First-principles data

formula; case; theory; remark; overall free-energy barrier ΔG‡ (25 °C, largest climb from the reactants or any earlier minimum) [kJ mol⁻¹]
breaking of the Si-N bond in a cluster model of SiCN, Si(CH3)(NH2)2-NHSiH3, on reaction with HF2⁻ in the aqueous phase; 3 further explicit waters, etchant at 1 mol/L, an alternative to the lowest path found, associative path; ωB97M-V/C-PCM//B3LYP-D4; "this method missed its lab check; ωB97M-V's Si-N barriers are far below those from measured etch rates"; 79.8